crystal; symmetry; case; theory; remark; result
tetragonal Ta₂Co₃Ni₃Al₄; I4/mmm, tetragonal; -; GGA-PBEsol; -; volume 12 Å³/atom
(001)-oriented monoclinic LaAs₂ surface; P2₁/c, monoclinic; 20.3 Å film; DFT-LDA; -; ionization energy 3.6 eV
hexagonal TaMo₂CN₂; P-6m2, hexagonal; neutral V_N center, 24-atom cell, from the pure elements; HSE; doubtful: it includes the strain energy of another functional's geometry; defect formation energy 3.5 eV
tetragonal Hf₃Ru₂Ir; P4/mmm, tetragonal; -; GGA-PBEsol; without LO-TO splitting; top optical phonon 202 cm-1
orthorhombic La₃AgAu; Cmcm, orthorhombic; -; r²SCAN; -; mean distance from Ag to its 8 nearest neighbours 3.275 Å
orthorhombic CdZnSeTe; I2₁2₁2₁, orthorhombic; Sb_Se center (site 2 of 2), 1 in 8; r²SCAN; doubtful; substitution energy 2.1 eV
Y2Pd3Ga4Al; P-4m2; neutral Ga vacancy (site 1 of 3), 30-atom cell; GGA-PBEsol; doubtful: it relaxed to a cell whose proportions differ from the given one's by over 8%; density of states within about 0.4 eV of the Fermi level 0.487 states/eV per atom
tetragonal SrMnRhGe₂; I-4m2, tetragonal; -; HSE; doubtful: it includes the strain energy of another functional's geometry; energy of formation -0.6 eV/atom
tetragonal IrCu₂Al₉; P4/mmm, tetragonal; -; HSE; -; density of states within about 0.4 eV of the Fermi level 0.267 states/eV per atom
orthorhombic Al₄PAsSb₂; Amm2, orthorhombic; -; PET-OMat-S (machine-learned potential); -; volume 26 Å³/atom
Y5SnS4; I4/m; (110) surface, 12.5 Å film; r2SCAN+D3(BJ)-ATM; -; surface energy 1.1 J/m2
Hf3S4Te2; P-3m1; neutral Te-on-Hf antisite (3-fold site), 36-atom cell, from the pure elements; PET-OMat-S (machine-learned potential); doubtful: it includes the strain energy of another functional's geometry; defect formation energy 4.2 eV
trigonal TiWP₂; P-3m1, trigonal; -; rVV10; -; density of states within about 0.4 eV of the Fermi level 0.473 states/eV per atom
Sr2CdAs2; Cmc21; (100) surface, 6.6 Å film; r²SCAN; -; ionization energy 3.9 eV
tetragonal MnGaAl₂; I4/mmm, tetragonal; -; PBEsol+SOC; -; net moment 0.5 μB/atom
(100)-oriented tetragonal V₇Co surface; I4/mmm, tetragonal; 6.2 Å film; HSE; -; density of states within about 0.2 eV of the Fermi level 0.803 states/eV per atom